Computed values

MgSi4O9 in P-1 was studied in a search for surface states (r2SCAN), where its calculated surface electronic gap from a semilocal exchange-correlation functional equals 5.12 eV.
Be1 H1 P1 Sr1 in P3m1 was studied in a search for surface states (r2SCAN), where its calculated surface electronic gap from a semilocal exchange-correlation functional equals 1.43 eV.
Within a search for surface states (r2SCAN), Ag1 Au1 Ge1 Ra1 S4 in P21212 is found to have a calculated surface electronic gap from a semilocal exchange-correlation functional of 1.49 eV.
Within a search for surface states (r2SCAN), Lu1 O3 Y1 in R-3 is found to have a calculated surface electronic gap from a semilocal exchange-correlation functional of 3.74 eV.